Calculated properties

rev-vdW-DF2 predicts that wurtzite indium antimonide (under +1.8% shear between [1$\bar{1}$00] and [0001]) has an energy relative to the unstrained cell of 0.534 meV/atom and a shear stress of 0.260 GPa.
PET-OMat-S (machine-learned potential) predicts that Co$_4$Ni (#71) (+2.4% biaxial strain in (100), no Poisson relaxation) has an energy relative to the unstrained cell of 16.73 meV/atom and a mean in-plane stress, positive in tension of 9.895 GPa.
LDA predicts that zinc-blende ZnSe (F-43m) (+1% biaxial strain in the (110) plane) has an energy relative to the unstrained cell of 1.514 meV/atom and a mean in-plane stress, positive in tension of 1.334 GPa.
LDA gives ordered In$_{0.5}$Ga$_{0.5}$Se$_{0.75}$Te$_{0.25}$ (#8) (under biaxial strain of +1% in the (100) plane) an energy relative to the unstrained cell of 1.442 meV/atom and a mean in-plane stress, positive in tension of 0.820 GPa.
rMS-RPBEl predicts that alpha-B (R-3m) (-0.75% uniaxial strain along [11-20]) has an energy relative to the unstrained cell of 0.611 meV/atom and a uniaxial stress, positive in tension of -3.408 GPa.
BEEF-vdW gives Mg6SeTe5 (R3) (+2% biaxial strain in the (10-10) plane) an energy relative to the unstrained cell of 4.719 meV/atom and a mean in-plane stress, positive in tension of 1.146 GPa.
rVV10 predicts that antimony(III) oxide (#14) (under biaxial strain of -2.4% in the (010) plane) has an energy relative to the unstrained cell of 6.414 meV/atom and a mean in-plane stress, positive in tension of -2.533 GPa.
r2SCAN predicts that CsY2TlSe4 (P-6m2) (+1% uniaxial strain along [0001]) has an energy relative to the unstrained cell of 0.604 meV/atom and a uniaxial stress, positive in tension of 0.631 GPa.
SevenNet-0 (machine-learned potential) predicts that CaGaPt$_2$Sr (#44) (under biaxial strain of -1.5% in the (010) plane) has an energy relative to the unstrained cell of 2.344 meV/atom and a mean in-plane stress, positive in tension of -1.098 GPa.
GFN1-xTB (tight binding) predicts that α-tin (+2% biaxial strain in (111), no Poisson relaxation) has an energy relative to the unstrained cell of 11.46 meV/atom and a mean in-plane stress, positive in tension of 2.494 GPa.
PBEsol predicts that GaInO$_3$ II (under +1.5% shear between [0001] and [11$\bar{2}$0]) has an energy relative to the unstrained cell of 0.752 meV/atom and a shear stress of 1.391 GPa.
r2SCAN predicts that ordered In$_{0.5}$Al$_{0.5}$P$_{0.25}$As$_{0.75}$ (#160) (under +1.12% shear between [1$\bar{1}$00] and [11$\bar{2}$0]) has an energy relative to the unstrained cell of 0.398 meV/atom and a shear stress of 0.456 GPa.
LDA predicts that 2H-SnS2 (P-3m1) (-3% biaxial strain in the (0001) plane) has an energy relative to the unstrained cell of 20.44 meV/atom and a mean in-plane stress, positive in tension of -5.244 GPa.
r2SCAN+rVV10 predicts that ordered Ga$_{0.75}$Al$_{0.25}$N (#160) (under uniaxial strain of +0.8% in the [11$\bar{2}$0] direction) has an energy relative to the unstrained cell of 0.666 meV/atom and a uniaxial stress, positive in tension of 2.400 GPa.
r2SCAN gives Ag$_2$AsBiO$_6$ (#5) (under uniaxial strain of +1.2% in the [100] direction) an energy relative to the unstrained cell of 0.831 meV/atom and a uniaxial stress, positive in tension of 1.641 GPa.
MEAM (force field) predicts that B2 PdAl (Pm-3m) (+3.38% shear strain between [110] and [001]) has an energy relative to the unstrained cell of 3.124 meV/atom and a shear stress of 2.244 GPa.
PET-MAD-S 1.6 (machine-learned potential) gives A15 vanadium-gallium (under +3.6% shear between [110] and [001]) an energy relative to the unstrained cell of 2.256 meV/atom and a shear stress of 1.477 GPa.
r2SCAN predicts that Ga2AlN3 (I-4m2) (-0.8% uniaxial strain along [110]) has an energy relative to the unstrained cell of 0.442 meV/atom and a uniaxial stress, positive in tension of -1.458 GPa.
r2SCAN gives wurtzite beryllium selenide (#186) (under biaxial strain of +1.5% in the (11$\bar{2}$0) plane) an energy relative to the unstrained cell of 4.268 meV/atom and a mean in-plane stress, positive in tension of 2.660 GPa.
PBEsol predicts that PbS$_2$Sn (#166) (under biaxial strain of +0.5% in the (0001) plane) has an energy relative to the unstrained cell of 0.294 meV/atom and a mean in-plane stress, positive in tension of 0.411 GPa.
MACE-MPA-0+D3(BJ) (machine-learned potential) predicts that CsLaTe2 (R3m) (+2.4% uniaxial strain along [11-20]) has an energy relative to the unstrained cell of 2.769 meV/atom and a uniaxial stress, positive in tension of 0.878 GPa.
PBEsol gives O$_4$SnZr (#119) (under biaxial strain of +0.8% in the (001) plane) an energy relative to the unstrained cell of 1.198 meV/atom and a mean in-plane stress, positive in tension of 1.874 GPa.
GAM gives monoclinic nickel diphosphide (+3% biaxial strain in (010), no Poisson relaxation) an energy relative to the unstrained cell of 19.76 meV/atom and a mean in-plane stress, positive in tension of 6.848 GPa.
r2SCAN+rVV10 predicts that α-tin monoselenide (under +2.25% shear between [010] and [100]) has an energy relative to the unstrained cell of 0.735 meV/atom and a shear stress of 0.377 GPa.
MS1 predicts that ordered Mg$_{0.5}$Zn$_{0.5}$O (#65) (under biaxial strain of +0.75% in the (001) plane) has an energy relative to the unstrained cell of 0.763 meV/atom and a mean in-plane stress, positive in tension of 1.333 GPa.
rigid-ion Morse (force field) predicts that rock-salt BaO (Fm-3m) (+2.4% uniaxial strain along [001], other dimensions held) has an energy relative to the unstrained cell of 4.668 meV/atom and a uniaxial stress, positive in tension of 2.848 GPa.
non-SCC DFTB (tight binding) predicts that w-boron nitride (#186) (under +0.75% shear between [11$\bar{2}$0] and [1$\bar{1}$00]) has an energy relative to the unstrained cell of 0.346 meV/atom and a shear stress of 2.323 GPa.
EAM (force field) gives γ-CuTi-type AgTi (under uniaxial strain of +1.6% in the [110] direction) an energy relative to the unstrained cell of 0.593 meV/atom and a uniaxial stress, positive in tension of 0.666 GPa.
PBEsol predicts that BeMgS$_4$Zn$_2$ (#111) (under biaxial strain of -1.5% in the (100) plane) has an energy relative to the unstrained cell of 2.548 meV/atom and a mean in-plane stress, positive in tension of -1.489 GPa.
GFN1-xTB (tight binding) predicts that Ga$_2$InN$_3$ (#156) (under biaxial strain of -1.2% in the (0001) plane) has an energy relative to the unstrained cell of 2.239 meV/atom and a mean in-plane stress, positive in tension of -2.179 GPa.
GFN1-xTB (tight binding) predicts that titanium dioxide-II (#60) (under +3.6% shear between [001] and [100]) has an energy relative to the unstrained cell of 3.847 meV/atom and a shear stress of 3.740 GPa.
PET-OMat-S (machine-learned potential) predicts that AuPdZn (#8) (-2.25% biaxial strain in (001), no Poisson relaxation) has an energy relative to the unstrained cell of 16.31 meV/atom and a mean in-plane stress, positive in tension of -7.842 GPa.